Simulation summary

With r2SCANh, we obtain for YInS3 (space group Pnma) (remark: the crystal is unstable) an energy to give off solid S of 0.474 eV per S atom.
Calculations on ScIn3S6 (space group R3) with r2SCANh (remark: the crystal is unstable) yield an energy to give off solid S of 0.758 eV per S atom.
With r²SCAN, we obtain for AgCu₂PS₄ (space group Pmn2₁) an energy to give off solid S of 0.51 eV per S atom and a mass that the first step gives off as S of 12.0 %.
With r2SCAN+rVV10, we obtain for ScSbS₄ (space group P1̄) (remark: the crystal is unstable) an energy to give off solid S of -1.01 eV per S atom.
With r2SCANh, we obtain for TlLaS₂ (space group R3̄m) an energy to give off solid S of 1.419 eV per S atom.
With r²SCAN, we obtain for paracostibite (CoSbS) an energy to give off solid S of 0.72 eV per S atom and a mass that the first step gives off as S of 2.3 %.
Calculations on YSbS₄ (space group P1̄) with r2SCAN+rVV10 (remark: the crystal is unstable) yield an energy to give off solid S of -1.53 eV per S atom.
With r²SCAN, we obtain for tetragonal AgInS₂ an energy to give off solid S of 0.69 eV per S atom and a mass that the first step gives off as S of 4.5 %.